cubic cobalt aluminide (CoAl) (Pm-3m), chlorine interstitial migration by r2SCAN+rVV10 on rescaled r2SCAN geometries (remark: not checked against measurements; run without spin, though r2SCAN would give the crystal moments; the small cell strains the interstitial, raising its energy; the small cell strains the saddle, raising its energy) -> migration energy for three-dimensional diffusion excluding zero-point energy 0.31 eV, energy barrier to diffusion in 3D with zero-point vibrational energy from r2SCAN 0.30 eV